DFT results

1. (101)-oriented alpha-cristobalite SiO2 with a silanol number of 4.9 OH/nm2 (all single silanols), reaction O-Zr(NEtMe)3* + OH → O-Zr(NEtMe)2(NMeCHMe)* + H2O (hydrogen abstraction by a radical; following O-H* + Zr(NEtMe)4 → O-Zr(NEtMe)3* + HNEtMe; the grafted Zr is bonded to one O and one OH of the surface), lateral cell size 1.63 nm²: r²SCAN+rVV10 highest occupied level of the slab (before the step, relative to vacuum) -4.76 eV, lowest unoccupied level of the slab (before the step, relative to vacuum) -1.18 eV, highest occupied level of the slab (after the step, with any gaseous product gone, relative to vacuum) -2.64 eV, lowest unoccupied level of the slab (after the step, with any gaseous product gone, relative to vacuum) -1.22 eV
2. β-Si3N4(0001) with NH2 at 6.0 × 10¹⁴ cm⁻² and NH at 6.0 × 10¹⁴ cm⁻², reaction N-H* + B(NMe2)3 → N-B(NMe2)2* + HNMe2 (first ligand exchange), lateral cell size 1.50 nm²: r²SCAN+rVV10 highest occupied level of the slab (after the step, with any gaseous product gone, relative to vacuum) -4.28 eV, lowest unoccupied level of the slab (after the step, with any gaseous product gone, relative to vacuum) -0.61 eV, change in the cell's outward dipole (after the step, with any gaseous product gone, from the surface before the step) -0.03 e Å
3. Br-Si(100) surface (2×1, 1 Br on each dimer atom), etch step (*Si)SiBr3 + Cl2(g) → *SiCl + SiBr3Cl(g) (Cl2 breaking the last Si-Si back bond; once the site has reacted with 2 Br2), 1.18 nm² slab model: r²SCAN+rVV10 (remark: includes the strain of a crowded layer; its k-points omit Γ, so the gap may be too wide; may include the relief of strain in an etched pit) highest occupied level of the slab (after the step, with any gaseous product gone, relative to vacuum) -5.97 eV, lowest unoccupied level of the slab (after the step, with any gaseous product gone, relative to vacuum) -4.46 eV